Computed values

Within MS2, the (110) surface of rock-salt LiCl (Fm-3m) (3.6 Å film) (remark: doubtful: it includes the strain energy of another functional's geometry) is found to have a surface energy per unit area of 0.27 J/m^2.
Within EAM (force field), the (100) surface plane of TaNiAl2 (I-4m2) (3.8 Å film) is found to have a surface energy per unit area of 1.28 J/m^2.
The (100) surface plane of Zn5SeTe4 (I-4) (9.5 Å film) was studied in PBEsol, where its surface energy per unit area equals 0.62 J/m^2.
Within LAK, the (10-10) surface of wurtzite AlP (P63mc) (10.0 Å film) (remark: doubtful: it includes the strain energy of another functional's geometry) is found to have a surface energy per unit area of 0.98 J/m^2.